DFT (r2SCAN) gives a recoiling N atom in BN (hexagonal BN structure, bonded to 3 B, 192-atom cell at 0 K, at r2SCAN+rVV10's lattice, kicked about 3° off [11-20], 33° from pointing at a bonded neighbour, on a line that passes 0.1 Å from the N atom 2.5 Å ahead, one trajectory after a recoil of 32.6 eV) (remark: not checked against measurements) a potential energy over the perfect crystal's (at the trajectory's highest frame) of 24.63 eV. DFT (r2SCAN) predicts that a PKA on the Sb sublattice of Sb2Te3 (tetradymite, 6 × Te coordination, 140-atom box at 0 K, r2SCAN+rVV10 equilibrium lattice, recoil about 3° off [0001] and 53° off a bond, impact parameter 2.2 Å to the Te atom 4.8 Å downstream, one 4.38 eV trajectory) (remark: not checked against measurements) has a potential energy over the perfect crystal's (at the trajectory's highest frame) of 3.58 eV. RPBE on r2SCAN geometries gives a PKA on the In sublattice of InGaAs2 (CuAu-ordered zinc-blende lattice, recoiling atom coordinated by 4 As, 144-atom supercell at 0 K, launched roughly 3° away from [001] (50° from the nearest bonded neighbour), 2.0 Å impact parameter on the As atom 1.7 Å ahead, one trajectory, recoil energy 18.8 eV) (remark: not checked against measurements) a potential energy over the perfect crystal's (at the trajectory's highest frame) of 12.80 eV. r2SCAN molecular dynamics gives a recoiling Mo atom in MoS2 (2H polytype, bonded to 6 S, 150-atom cell at 0 K, at r2SCAN+rVV10's lattice, kicked along [-1 0.73 0.27 -0.02], 55° from pointing at a bonded neighbour, on a line that passes 0.8 Å from the Mo atom 3.1 Å ahead, one trajectory after a recoil of 42.8 eV) a potential energy over the perfect crystal's (at 763.85 fs) of 20.27 eV and a potential energy over the perfect crystal's (at 1147.28 fs) of 16.79 eV. r2SCAN molecular dynamics gives a recoiling S atom in WS2 (2H polytype, bonded to 3 W, 150-atom cell at 0 K, at r2SCAN+rVV10's lattice, kicked along [-1 0.04 0.96 0.42], 4° from pointing at a bonded neighbour, on a line that passes 0.2 Å from the W atom 2.4 Å ahead, one trajectory after a recoil of 17.2 eV) a potential energy over the perfect crystal's (at 4.48 fs) of 2.43 eV, a potential energy over the perfect crystal's (at 5.68 fs) of 4.34 eV, a potential energy over the perfect crystal's (at 8.42 fs) of 10.78 eV, a potential energy over the perfect crystal's (at 11.9 fs) of 15.04 eV, a potential energy over the perfect crystal's (at 17.39 fs) of 4.05 eV and a potential energy over the perfect crystal's (at 26.66 fs) of 1.96 eV. r2SCAN molecular dynamics gives a recoiling Al atom in AlAs [F-43m] (bonded to 4 As, 144-atom cell at 0 K, kicked along [-1 1 0.2], 43° from pointing at a bonded neighbour, on a line that passes 0.6 Å from the Al atom 4.0 Å ahead, one trajectory after a recoil of 10.9 eV) a potential energy over the perfect crystal's (at 3.84 fs) of 0.52 eV, a potential energy over the perfect crystal's (at 5.15 fs) of 0.91 eV, a potential energy over the perfect crystal's (at 7.84 fs) of 1.94 eV, a potential energy over the perfect crystal's (at 10.71 fs) of 3.06 eV, a potential energy over the perfect crystal's (at 17.05 fs) of 3.78 eV and a potential energy over the perfect crystal's (at 23.72 fs) of 3.58 eV. HSE06 on r2SCAN geometries predicts that a recoiling O atom in InGaZnO4 (layered, Ga/Zn-ordered structure, axes b < a < c, bonded to 3 In and 1 Zn, 182-atom cell at 0 K, kicked about 3° off [100], 60° from pointing at a bonded neighbour, on a line that passes 0.9 Å from the In atom 3.9 Å ahead, one trajectory after a recoil of 14.3 eV) (remark: not checked against measurements; may depend on the k-points and the cell's size) has a potential energy over the perfect crystal's (at the trajectory's highest frame) of 11.59 eV.